Calculated properties

1. CuRh₂Pr₂ (No. 64), (130) face: DFT (PBEsol) vacuum work function 3.2 eV
2. schafarzikite-type ZnSb₂O₄: strained cells' stresses (r²SCAN) longitudinal elastic modulus (AMSET input) 78 GPa